Computed values

With HSE06 on r2SCAN geometries, we obtain for a Zn atom (bonded to 6 O; to 5 O without the defect; 3.98 Å from the defect) at interstitial H (charge -1; as H on metal; nearest metals Zn at 1.7 Å, Zn at 1.8 Å, In at 2.2 Å, Zn at 2.5 Å and In at 3.2 Å) in InGaZnO4 in the amorphous state (remark: such values missed their lab check; a learned potential made the glass; usually not the lowest form at this charge) a ⁶⁷Zn quadrupole coupling constant (C_Q) of 9.6 MHz.